First-principles data

Ti2AlN in P63/mmc, Mn migration by the interstitial mechanism by optB86b-vdW on r2SCAN geometries => local magnetic moment on Mn in the most stable configuration 1.44 μ_B
gallium mononitride (GaN) in No. 186, Ga-site Mn at the (0001) ESF, charge -1 by r²SCAN => magnetic moment of Mn at the site nearest the fault plane 4.28 μ_B, magnetic moment of Mn far from the fault 4.32 μ_B